Calculated properties

According to HSE06, O vacancy with added H near the amorphous Al2O3/amorphous InGaZn4O7 interface (at a depth of 0.7 Å in amorphous Al2O3 from interface 1) (remark: one site in one model; includes a wider rearrangement of the stack; a lower structure may be missing; the passivant doesn't stay bonded at the defect; its depth differs with its charge; not checked against measurements) has an E_b(H) at constant q = +2 (vs. free H atom, E_b > 0 means bound) of 0.90 eV, an E_b(H) at E_F = E_V of a-InGaZn4O7 (vs. free H atom, E_b > 0 means bound) of 5.56 eV, a binding energy of H relative to a free H atom (positive if bound), Fermi level at midgap of amorphous InGaZn4O7 of 4.33 eV and a binding energy E_b referenced to an isolated H atom, positive for a bound state, for the Fermi level at the conduction band minimum of amorphous InGaZn4O7 of 3.09 eV.